Relaxed structures from a DFT study of interstitial H near the interface of SiO2 on Ge(001)

They can include metastable forms and reference structures, such as a clean host or a free molecule. Learned potentials proposed many of the starting structures, and made any amorphous part.

A periodic cell (Ge192H9O142Si60, net moment 1 μB), relaxed in HSE06:
403
Lattice="11.3532 11.3532 0 -11.3532 11.3532 0 -0.0758 -0.4005 28.642" pbc="T T T"
O -0.021 5.691 0.374
O -5.72 11.211 0.373
O 5.637 11.207 0.383
O -0.021 17.054 0.383
Ge -1.515 10.106 0.63
Ge 9.84 10.112 0.628
Ge -4.427 6.867 0.803
Ge -4.418 18.217 0.799
Ge -1.078 4.375 0.888
Ge -1.071 15.729 0.884
Ge 3.656 3.683 1.043
Ge -6.845 10.04 1.049
Ge 4.51 10.032 1.047
Ge -4.661 12.457 1.039
Ge 3.696 15.064 0.981
Ge 1.141 6.782 1.133
Ge 6.691 12.457 1.051
Ge -9.352 13.197 1.097
Ge 2.021 13.2 1.075
Ge 1.145 18.144 1.136
Ge -0.181 8.569 2.149
Ge -0.181 19.929 2.148
Ge -2.918 5.47 2.158
Ge -2.915 16.818 2.156
Ge 0.055 2.728 2.299
Ge -5.7 8.334 2.325
Ge 5.651 8.322 2.322
Ge -2.908 11.263 2.265
Ge 8.444 11.259 2.268
Ge 0.064 14.073 2.28
Ge 2.72 5.46 2.421
Ge -8.505 11.287 2.366
Ge 2.846 11.28 2.353
Ge -5.888 14.075 2.365
Ge 5.467 14.089 2.367
Ge 2.747 16.826 2.406
Ge -1.541 7.025 3.579
Ge 1.325 9.835 3.639
Ge -1.457 12.677 3.648
Ge -1.539 18.379 3.574
Ge 1.324 21.191 3.643
Ge 4.186 6.935 3.715
Ge -4.253 9.771 3.716
Ge 7.099 9.762 3.713
Ge 9.892 12.673 3.655
Ge -4.326 15.465 3.653
Ge 7.033 15.466 3.658
Ge 4.194 18.3 3.719
Ge 1.322 4.116 3.874
Ge -7.135 12.621 3.874
Ge 4.212 12.615 3.866
Ge 1.338 15.46 3.851
Ge -0.136 5.621 5.106
Ge -2.875 8.36 5.141
Ge 2.738 8.393 5.079
Ge -0.059 11.246 5.098
Ge 11.294 11.246 5.104
Ge -2.897 14.067 5.089
Ge 8.457 14.066 5.095
Ge -5.719 16.886 5.116
Ge 5.638 16.889 5.116
Ge -0.125 16.974 5.09
Ge -2.874 19.709 5.14
Ge 2.739 19.751 5.082
Ge -5.685 11.178 5.173
Ge 5.67 11.173 5.166
Ge -8.581 14.046 5.236
Ge 2.779 14.047 5.229
Ge -1.516 4.169 6.525
Ge -4.319 6.958 6.543
Ge 1.329 6.988 6.535
Ge -7.177 9.782 6.532
Ge -1.458 9.804 6.531
Ge 4.175 9.78 6.529
Ge 7.069 12.633 6.548
Ge -1.511 15.523 6.514
Ge -4.319 18.308 6.541
Ge 1.331 18.34 6.531
Ge -1.459 21.154 6.531
Ge 1.332 1.276 6.585
Ge -4.281 12.636 6.55
Ge 1.334 12.631 6.578
Ge -7.133 15.485 6.574
Ge 4.223 15.486 6.57
Ge -0.085 2.742 7.94
Ge -5.757 8.365 7.943
Ge 5.597 8.364 7.941
Ge -0.084 14.095 7.935
Ge 2.769 16.91 7.948
Ge -2.918 5.549 7.984
Ge 2.768 5.557 7.951
Ge -0.062 8.4 7.988
Ge -8.589 11.203 7.971
Ge -2.88 11.211 7.962
Ge 2.765 11.204 7.965
Ge 8.471 11.21 7.961
Ge 5.634 14.05 7.976
Ge -5.718 14.05 7.978
Ge -2.914 16.901 7.978
Ge -0.061 19.75 7.986
Ge 1.355 4.126 9.374
Ge -1.494 6.969 9.401
Ge 4.191 6.961 9.375
Ge -4.341 9.793 9.352
Ge 1.351 9.816 9.412
Ge 7.011 9.792 9.351
Ge -7.16 12.622 9.379
Ge 4.192 12.622 9.376
Ge -1.477 12.663 9.351
Ge 9.874 12.662 9.352
Ge -4.313 15.476 9.403
Ge 1.356 15.479 9.371
Ge 7.037 15.476 9.404
Ge -1.493 18.321 9.4
Ge 4.191 18.314 9.374
Ge 1.351 21.167 9.412
Ge -0.079 -0.08 10.797
Ge 2.769 2.685 10.799
Ge -0.055 5.541 10.805
Ge 5.601 5.539 10.803
Ge -8.562 8.387 10.79
Ge -2.938 8.399 10.802
Ge 2.79 8.389 10.79
Ge 8.415 8.398 10.801
Ge -5.749 11.194 10.799
Ge 5.603 11.194 10.797
Ge -0.078 11.274 10.797
Ge -2.89 14.038 10.796
Ge 2.769 14.038 10.797
Ge 8.461 14.038 10.796
Ge -0.054 16.893 10.804
Ge 5.599 16.892 10.804
Ge -1.459 4.079 12.21
Ge 4.204 4.09 12.207
Ge -4.361 6.979 12.232
Ge 1.378 6.982 12.188
Ge 6.993 6.98 12.232
Ge -7.171 9.794 12.245
Ge 4.182 9.795 12.245
Ge -1.543 9.881 12.181
Ge 9.81 9.88 12.18
Ge -4.31 12.602 12.192
Ge 7.042 12.602 12.191
Ge -1.458 15.432 12.21
Ge 4.203 15.442 12.207
Ge 1.379 18.334 12.188
Ge 1.347 1.291 12.259
Ge 1.348 12.645 12.26
Ge -0.068 8.485 13.497
Ge -0.066 19.838 13.496
Ge -2.914 5.504 13.556
Ge 2.792 5.527 13.587
Ge -5.714 13.992 13.608
Ge 5.637 13.991 13.608
Ge -2.913 16.857 13.555
Ge 2.793 16.88 13.588
Ge -0.072 2.684 13.715
Ge -5.788 8.38 13.703
Ge 5.564 8.38 13.702
Ge -8.614 11.188 13.681
Ge -2.955 11.23 13.708
Ge 2.74 11.188 13.682
Ge 8.396 11.229 13.707
Ge -0.071 14.037 13.716
Ge -1.44 6.978 14.808
Ge -1.438 18.332 14.805
Ge -4.281 4.063 14.992
Ge -7.181 12.62 15.046
Ge 4.172 12.621 15.048
Ge -4.28 15.416 14.992
Ge 1.324 4.215 15.063
Ge 4.127 6.947 15.097
Ge 1.329 9.749 15.105
Ge -4.386 9.786 15.147
Ge 6.965 9.786 15.147
Ge 1.325 15.568 15.065
Ge 4.129 18.299 15.099
Ge 1.328 21.103 15.106
Ge -1.512 1.266 15.16
Ge -1.51 12.619 15.162
Ge 0.364 6.174 16.211
Ge 0.365 17.529 16.209
Ge 3.032 3.006 16.306
Ge 5.477 5.302 16.331
Ge 2.227 7.849 16.347
Ge -2.665 8.452 16.269
Ge 3.033 14.36 16.309
Ge 5.478 16.654 16.335
Ge 2.228 19.203 16.347
Ge -2.664 19.806 16.264
Ge -2.567 3.063 16.421
Ge -2.566 14.417 16.421
Ge -0.35 10.899 16.513
Ge 11 10.9 16.513
Ge -5.822 11.247 16.541
Ge 5.531 11.247 16.544
H -1.478 4.132 16.562
H -1.478 15.486 16.563
O -1.439 9.561 16.841
O -1.442 20.916 16.841
O 4.225 4.182 16.873
O 4.226 15.535 16.878
O -4.731 12.36 17.371
O 6.623 12.358 17.374
O -3.099 18.98 17.749
O 2.429 2.346 17.842
O -4.921 5.69 17.786
O -0.493 6.041 17.768
O -3.101 7.633 17.757
H 2.525 8.184 17.807
O -6.751 10.442 17.839
O 4.602 10.443 17.842
O 2.429 13.699 17.844
O -4.926 17.044 17.785
O -0.49 17.397 17.767
H 2.524 19.537 17.807
O -2.99 2.727 18.112
O -5.654 8.101 18.138
O 5.705 8.107 18.137
O -2.992 14.081 18.112
O -0.068 -0.019 18.212
O -0.058 11.329 18.212
Si -4.432 7.078 18.46
Si 6.923 7.079 18.455
Si -4.311 13.301 18.618
Si 7.044 13.3 18.62
O 1.246 4.497 18.765
O 1.255 15.858 18.762
Si -6.181 9.395 18.941
Si 5.171 9.395 18.944
O -5.475 14.332 19.006
O 5.88 14.33 19.011
Si 2.223 3.279 19.14
Si 2.224 14.634 19.141
Si 0.14 5.589 19.18
Si 0.143 16.943 19.177
O -2.392 10.59 19.351
O 8.956 10.579 19.358
Si -0.791 10.742 19.537
Si 10.557 10.742 19.537
O 3.575 3.966 19.652
O -4.937 10.01 19.738
O 6.408 10.013 19.75
O 3.577 15.312 19.66
O 0.817 6.879 19.887
O -0.278 9.261 19.912
O 0.815 18.232 19.89
O -0.273 20.616 19.907
O -7.291 8.902 19.986
O 4.059 8.894 19.983
O -4.056 12.46 19.964
O 7.302 12.46 19.966
O -0.966 4.923 20.131
O -4.095 7.012 20.061
Si -6.282 15.097 20.149
O -0.963 16.268 20.121
O -4.09 18.364 20.054
Si -3.709 10.91 20.213
Si 7.641 10.909 20.221
Si 5.073 15.094 20.155
O 1.653 2.405 20.372
O 1.643 13.765 20.372
O -5.738 16.556 20.485
O 5.614 16.555 20.488
O -0.498 0.392 20.766
Si 0.508 8.188 20.785
O -0.49 11.746 20.765
Si 0.51 19.544 20.784
O -1.795 2.641 21.224
Si -4.465 5.88 21.169
O -1.794 13.99 21.226
Si -4.461 17.232 21.162
Si -1.774 4.252 21.344
O -3.276 4.806 21.302
O 1.869 8.883 21.318
Si -1.772 15.602 21.337
O -3.274 16.156 21.294
O 1.871 20.239 21.317
Si -7.944 8.409 21.37
Si 3.408 8.407 21.37
O 3.38 6.784 21.503
O 3.383 18.14 21.499
O -6.27 14.32 21.568
O 5.089 14.32 21.575
O 1.697 4.55 21.85
O -3.481 10.646 21.781
O 7.867 10.649 21.789
Si -0.905 1.461 21.896
Si 1.633 2.905 21.914
Si -0.901 12.811 21.897
Si 1.631 14.264 21.916
O 1.696 15.908 21.853
O -0.277 7.675 22.111
O -0.275 19.037 22.113
Si 2.681 5.696 22.488
Si 2.683 17.054 22.488
O 0.369 2.179 22.576
O -7.159 9.097 22.605
O 4.194 9.097 22.603
O 0.369 13.534 22.579
O -1.046 4.613 22.748
O -4.866 6.39 22.663
O 6.495 6.393 22.654
O -1.039 15.972 22.736
O -8.472 13.792 22.809
O 2.88 13.795 22.806
Si -7.099 14.631 22.924
Si 4.254 14.633 22.927
O -1.674 12.026 23.081
O 9.675 12.035 23.084
O 3.882 4.841 23.168
Si -3.159 11.415 23.163
Si 8.19 11.422 23.169
O 3.884 16.197 23.167
O -4.165 12.655 23.393
O 7.181 12.658 23.403
O 1.771 6.572 23.499
O 1.778 17.936 23.497
Si 0.374 7.402 23.574
O -6.488 11.516 23.559
O 4.86 11.514 23.565
Si 0.379 18.764 23.574
Si -7 10.03 23.917
Si 4.354 10.025 23.918
O -6.229 14.09 24.147
Si -1.442 5.162 24.207
O -3.025 5.37 24.163
Si -4.305 6.322 24.191
O 0.635 8.842 24.242
Si -5.541 12.637 24.227
Si 5.804 12.637 24.236
O 5.117 14.09 24.155
Si -1.432 16.517 24.197
O -3.015 16.727 24.152
Si -4.291 17.684 24.179
O 0.634 20.203 24.246
O -3.377 10.362 24.362
O 7.979 10.372 24.372
O -0.663 6.551 24.464
O -0.655 17.906 24.461
O -3.846 7.809 24.576
O 7.525 7.818 24.559
O -8.445 10.209 24.596
O 2.91 10.197 24.601
O -5.864 9.417 24.905
O 5.495 9.411 24.899
Si -4.267 9.256 25.13
Si 7.092 9.256 25.127
Si -9.713 9.52 25.299
Si 1.639 9.508 25.299
O -1.143 4.149 25.433
O -5.235 5.716 25.394
O -1.129 15.499 25.418
O -5.219 17.084 25.385
O -5.251 12.371 25.801
O 6.088 12.369 25.81
O -3.051 13.804 26.071
O 8.278 13.809 26.075
O 2.223 8.332 26.243
O -10.547 10.592 26.188
O 0.802 10.578 26.186
O 2.228 19.699 26.243
H 2.15 14.826 26.258
H 2.18 15.567 26.338
Si -2.17 3.695 26.601
H -1.741 7.898 26.629
Si -2.149 15.048 26.591
H -1.736 19.249 26.631
O -3.85 9.312 26.701
O 7.503 9.299 26.7
Si -4.84 4.974 26.802
Si -4.472 13.417 26.76
Si 6.864 13.413 26.774
O -5.339 14.8 26.846
Si -4.816 16.337 26.786
O 5.988 14.791 26.879
O -3.187 16.272 26.936
O -3.211 4.914 26.95
Si -2.717 8.512 27.553
Si 8.642 8.512 27.554
Si 2.444 8.353 27.834
Si -10.539 10.87 27.786
Si 0.813 10.858 27.784
Si 2.442 19.715 27.835
O -1.412 14.599 27.945
O -1.431 3.24 27.953
O -5.432 5.753 28.102
O 5.944 5.756 28.087
O -9.685 12.21 28.068
O 1.67 12.198 28.055
H 3.929 3.639 28.247
O -7.41 8.786 28.22
O 3.946 8.786 28.212
O -4.151 12.824 28.21
O 7.202 12.813 28.216
O 2.052 6.915 28.41
O 2.04 18.275 28.401
O -9.882 9.525 28.462
O 1.47 9.514 28.461
O -0.606 11.018 28.534
O 10.747 11.027 28.535
O -3.335 7.45 28.579
O -3.321 18.809 28.591

A periodic cell (Ge192H9O142Si60, charge -1), relaxed in HSE06:
403
Lattice="11.3532 11.3532 0 -11.3532 11.3532 0 -0.0758 -0.4005 28.642" pbc="T T T"
O -0.02 5.699 0.389
O -5.72 11.208 0.385
O 5.662 11.196 0.403
O -0.037 17.072 0.413
Ge -1.51 10.114 0.639
Ge 3.793 15.197 0.568
Ge 9.833 10.116 0.654
Ge -4.423 6.865 0.81
Ge -4.419 18.218 0.81
Ge -1.08 4.381 0.898
Ge -1.048 15.714 0.908
Ge 2.131 13.303 1.022
Ge 3.652 3.68 1.057
Ge 1.142 6.79 1.147
Ge -6.844 10.033 1.06
Ge 4.499 10.057 1.066
Ge -4.661 12.453 1.054
Ge 6.649 12.506 1.078
Ge -9.357 13.193 1.11
Ge 1.182 18.104 1.181
Ge -0.168 19.912 2.145
Ge -2.932 5.455 2.172
Ge -0.178 8.579 2.162
Ge -2.909 16.812 2.156
Ge 0.049 2.727 2.309
Ge -5.717 8.313 2.337
Ge 5.646 8.334 2.322
Ge -2.905 11.264 2.279
Ge 2.831 11.334 2.34
Ge 8.423 11.286 2.266
Ge 0.118 14.048 2.269
Ge 5.336 14.164 2.29
Ge 2.804 16.702 2.345
Ge 2.721 5.464 2.431
Ge -8.509 11.279 2.376
Ge -5.888 14.075 2.377
Ge -1.547 7.024 3.578
Ge 1.338 9.859 3.632
Ge -1.443 12.692 3.641
Ge 6.984 15.429 3.627
Ge -1.539 18.378 3.577
Ge 4.19 6.942 3.72
Ge -4.261 9.763 3.714
Ge 7.096 9.772 3.714
Ge 9.884 12.672 3.664
Ge -4.325 15.47 3.658
Ge 4.151 18.256 3.693
Ge 1.316 21.184 3.65
Ge 4.224 12.642 3.848
Ge 1.345 15.473 3.842
Ge 1.32 4.118 3.88
Ge -7.138 12.617 3.88
Ge -0.142 5.623 5.109
Ge -2.88 8.357 5.143
Ge 2.735 8.402 5.075
Ge 11.292 11.246 5.106
Ge -0.06 11.251 5.097
Ge -2.895 14.066 5.088
Ge 8.436 14.073 5.083
Ge -5.721 16.888 5.119
Ge 5.63 16.885 5.098
Ge -0.125 16.962 5.084
Ge -2.878 19.712 5.135
Ge 2.739 19.735 5.071
Ge -5.687 11.172 5.176
Ge 5.656 11.186 5.155
Ge -8.584 14.046 5.241
Ge 2.77 14.046 5.221
Ge -1.53 4.167 6.517
Ge -4.33 6.949 6.535
Ge 1.328 6.993 6.532
Ge 7.033 6.959 6.541
Ge -7.185 9.772 6.526
Ge -1.459 9.805 6.526
Ge 4.174 9.787 6.524
Ge -4.282 12.635 6.548
Ge 7.063 12.632 6.544
Ge -1.514 15.525 6.513
Ge 1.324 18.336 6.526
Ge -1.464 21.154 6.531
Ge 1.328 1.275 6.588
Ge 1.334 12.634 6.577
Ge -7.135 15.486 6.575
Ge 4.217 15.484 6.561
Ge -0.093 2.744 7.936
Ge 2.763 5.559 7.949
Ge -5.76 8.361 7.939
Ge 5.591 8.366 7.937
Ge -0.088 14.095 7.933
Ge 2.767 16.908 7.942
Ge -2.925 5.55 7.98
Ge -0.065 8.402 7.986
Ge -8.59 11.199 7.967
Ge -2.882 11.21 7.96
Ge 2.76 11.204 7.964
Ge 8.466 11.212 7.957
Ge -5.721 14.049 7.977
Ge 5.629 14.052 7.97
Ge -2.919 16.9 7.977
Ge -0.063 19.748 7.983
Ge -4.345 9.791 9.348
Ge 7.008 9.792 9.348
Ge -1.48 12.664 9.35
Ge 9.87 12.662 9.35
Ge 1.349 4.127 9.371
Ge -1.498 6.968 9.397
Ge 4.188 6.963 9.372
Ge 1.349 9.816 9.411
Ge -7.163 12.62 9.376
Ge 4.19 12.622 9.373
Ge -4.317 15.476 9.402
Ge 1.353 15.479 9.368
Ge 7.032 15.474 9.401
Ge -1.497 18.32 9.397
Ge 4.186 18.312 9.37
Ge 1.347 21.165 9.41
Ge -0.082 -0.08 10.794
Ge 2.765 2.685 10.794
Ge -0.059 5.542 10.803
Ge 5.597 5.538 10.801
Ge -8.565 8.387 10.788
Ge -2.941 8.399 10.799
Ge 2.788 8.389 10.789
Ge 8.412 8.398 10.797
Ge -5.751 11.193 10.796
Ge 5.6 11.194 10.794
Ge -0.081 11.275 10.796
Ge -2.894 14.038 10.794
Ge 2.766 14.038 10.793
Ge 8.458 14.039 10.793
Ge -0.057 16.893 10.801
Ge 5.596 16.892 10.801
Ge -1.462 4.079 12.208
Ge 4.2 4.088 12.204
Ge -4.364 6.979 12.229
Ge 1.377 6.981 12.186
Ge 6.99 6.979 12.23
Ge -7.174 9.794 12.243
Ge 4.18 9.795 12.243
Ge -1.545 9.881 12.179
Ge 9.807 9.88 12.178
Ge -4.312 12.602 12.19
Ge 7.04 12.602 12.19
Ge -1.46 15.432 12.208
Ge 4.2 15.442 12.204
Ge 1.376 18.334 12.185
Ge 1.345 1.291 12.257
Ge 1.346 12.646 12.258
Ge -0.069 8.485 13.494
Ge -0.07 19.838 13.493
Ge -2.917 5.505 13.553
Ge 2.79 5.527 13.585
Ge -5.717 13.991 13.606
Ge 5.635 13.991 13.606
Ge -2.916 16.858 13.554
Ge 2.79 16.88 13.586
Ge -0.074 2.684 13.713
Ge -5.791 8.38 13.7
Ge 5.562 8.38 13.7
Ge -8.615 11.188 13.68
Ge -2.958 11.23 13.707
Ge 2.738 11.189 13.68
Ge 8.394 11.23 13.706
Ge -0.073 14.037 13.714
Ge -1.439 6.978 14.805
Ge -1.44 18.332 14.806
Ge -4.283 4.063 14.99
Ge -7.182 12.62 15.046
Ge 4.171 12.621 15.047
Ge -4.283 15.416 14.991
Ge 1.323 4.214 15.062
Ge 4.127 6.946 15.095
Ge 1.327 9.75 15.104
Ge -4.389 9.786 15.145
Ge 6.963 9.786 15.145
Ge 1.323 15.569 15.063
Ge 4.126 18.3 15.095
Ge 1.326 21.103 15.103
Ge -1.512 1.265 15.159
Ge -1.51 12.619 15.16
Ge 0.365 6.175 16.207
Ge 0.364 17.529 16.209
Ge 3.032 3.008 16.305
Ge 5.475 5.301 16.332
Ge 2.227 7.85 16.344
Ge -2.664 8.454 16.262
Ge 3.031 14.362 16.306
Ge 5.475 16.655 16.331
Ge 2.226 19.204 16.345
Ge -2.666 19.807 16.264
Ge -2.568 3.063 16.417
Ge -2.566 14.416 16.417
Ge -0.351 10.899 16.513
Ge 11.001 10.899 16.512
Ge -5.821 11.247 16.543
Ge 5.531 11.247 16.543
H -1.48 4.133 16.56
H -1.48 15.487 16.56
O -1.445 9.565 16.845
O -1.445 20.917 16.845
O 4.225 4.182 16.879
O 4.224 15.536 16.879
O -4.727 12.356 17.375
O 6.625 12.356 17.374
O -3.1 7.628 17.748
O 2.431 2.347 17.843
O -4.927 5.693 17.785
O -0.486 6.045 17.769
H 2.523 8.182 17.806
O -6.748 10.447 17.847
O 4.603 10.446 17.847
O 2.429 13.702 17.844
O -4.927 17.045 17.787
O -0.488 17.4 17.771
O -3.103 18.983 17.752
H 2.523 19.537 17.806
O -2.989 2.728 18.111
O -5.649 8.108 18.139
O 5.699 8.105 18.142
O -2.986 14.08 18.111
O -0.059 -0.024 18.213
O -0.059 11.327 18.215
Si -4.43 7.08 18.454
Si 6.921 7.079 18.457
Si -4.304 13.299 18.618
Si 7.046 13.3 18.618
O 1.265 4.511 18.762
O 1.262 15.865 18.763
Si -6.177 9.398 18.947
Si 5.174 9.398 18.948
O -5.467 14.33 19.009
O 5.882 14.33 19.007
Si 2.228 3.282 19.139
Si 2.227 14.638 19.14
Si 0.15 5.593 19.178
Si 0.148 16.948 19.18
O -2.39 10.584 19.36
O 8.963 10.586 19.358
Si -0.789 10.742 19.541
Si 10.564 10.743 19.539
O 3.582 3.955 19.663
O -4.936 10.013 19.749
O 6.418 10.012 19.745
O 3.58 15.311 19.665
O 0.821 6.883 19.891
O -0.272 9.263 19.92
O 0.819 18.237 19.893
O -0.272 20.616 19.917
O -7.286 8.902 19.991
O 4.067 8.904 19.995
O -4.047 12.461 19.966
O 7.303 12.461 19.965
O -0.953 4.916 20.124
O -4.088 7.012 20.054
O -0.955 16.272 20.127
O -4.092 18.365 20.057
Si -3.706 10.911 20.222
Si 7.646 10.912 20.22
Si -6.273 15.092 20.155
Si 5.079 15.094 20.155
O 1.643 2.413 20.368
O 1.64 13.77 20.369
O -5.733 16.553 20.491
O 5.622 16.555 20.485
O -0.489 0.394 20.768
Si 0.515 8.19 20.792
O -0.49 11.749 20.768
Si 0.514 19.546 20.791
O -1.79 2.64 21.224
Si -4.455 5.881 21.162
O -1.79 13.996 21.227
Si -4.458 17.235 21.168
Si -1.764 4.252 21.34
O -3.265 4.808 21.292
O 1.876 8.886 21.323
Si -1.765 15.607 21.343
O -3.267 16.163 21.296
O 1.877 20.242 21.32
Si -7.939 8.41 21.375
Si 3.415 8.411 21.379
O 3.389 6.787 21.505
O 3.386 18.14 21.501
O -6.255 14.315 21.574
O 5.1 14.32 21.574
O -3.479 10.65 21.79
O 7.873 10.651 21.788
Si -0.899 1.461 21.898
Si 1.635 2.91 21.912
O 1.703 4.554 21.851
Si -0.898 12.816 21.899
Si 1.635 14.266 21.914
O 1.699 15.91 21.854
O -0.267 7.676 22.119
O -0.267 19.037 22.12
Si 2.691 5.697 22.49
Si 2.689 17.053 22.49
O 0.374 2.18 22.578
O -7.154 9.095 22.611
O 4.196 9.098 22.616
O 0.374 13.535 22.58
O -1.032 4.615 22.739
O -4.852 6.394 22.654
O 6.497 6.394 22.659
O -1.035 15.973 22.743
O -8.467 13.79 22.798
O 2.888 13.792 22.795
Si -7.092 14.626 22.924
Si 4.261 14.63 22.925
O -1.672 12.034 23.085
O 9.679 12.034 23.083
O 3.891 4.837 23.165
Si -3.157 11.422 23.171
Si 8.193 11.422 23.17
O 3.891 16.195 23.162
O -4.166 12.658 23.4
O 7.184 12.659 23.398
O 1.785 6.573 23.503
O 1.786 17.936 23.501
Si 0.387 7.403 23.583
O -6.483 11.509 23.572
O 4.865 11.514 23.574
Si 0.386 18.763 23.584
Si -6.991 10.02 23.929
Si 4.356 10.027 23.933
O -3.008 5.371 24.147
Si -1.427 5.157 24.203
Si -4.282 6.331 24.18
Si -5.54 12.634 24.239
Si 5.811 12.638 24.241
O -6.235 14.084 24.154
O 5.121 14.089 24.153
Si -1.429 16.517 24.206
O -3.01 16.732 24.152
Si -4.288 17.686 24.186
O 0.645 8.841 24.25
O 0.644 20.202 24.252
O -3.369 10.373 24.373
O 7.98 10.372 24.37
O -0.647 6.544 24.467
O -0.647 17.904 24.467
O -3.815 7.818 24.554
O 7.526 7.821 24.562
O -8.433 10.193 24.615
O 2.912 10.199 24.614
O -5.848 9.404 24.905
O 5.499 9.412 24.91
Si -4.249 9.252 25.133
Si 7.097 9.259 25.137
Si -9.708 9.513 25.317
Si 1.641 9.51 25.318
O -1.126 4.135 25.419
O -5.212 5.734 25.383
O -1.131 15.496 25.423
O -5.217 17.085 25.39
O -5.247 12.37 25.811
O 6.108 12.37 25.811
H 1.887 14.9 25.825
H 2.273 15.532 25.91
O -3.047 13.802 26.085
O 8.31 13.794 26.085
O -10.541 10.591 26.197
O 0.796 10.574 26.198
O 2.228 8.334 26.257
O 2.22 19.687 26.26
Si -2.145 3.689 26.6
H -1.733 7.885 26.647
Si -2.146 15.049 26.606
H -1.726 19.268 26.647
O -3.838 9.295 26.702
O 7.512 9.308 26.704
Si -4.809 4.985 26.787
Si -4.469 13.417 26.773
Si 6.886 13.414 26.778
O -5.338 14.8 26.847
O 6.026 14.803 26.839
Si -4.814 16.338 26.795
O -3.179 4.92 26.93
O -3.187 16.273 26.936
Si -2.704 8.509 27.57
Si 8.646 8.521 27.572
Si -10.543 10.867 27.798
Si 0.815 10.87 27.8
Si 2.444 8.361 27.852
Si 2.435 19.706 27.855
O -1.406 3.25 27.954
O 1.675 12.2 28.048
O -1.406 14.606 27.955
O -5.399 5.768 28.08
O 5.942 5.751 28.095
O -9.69 12.207 28.08
O -7.415 8.793 28.224
O 3.942 8.801 28.228
O -4.158 12.825 28.222
O 7.195 12.823 28.226
H 3.926 3.635 28.26
O 2.055 6.919 28.423
O 2.04 18.272 28.425
O -9.887 9.523 28.473
O 1.459 9.515 28.472
O -0.612 11.026 28.535
O 10.74 11.023 28.536
O -3.322 7.459 28.607
O -3.329 18.799 28.58
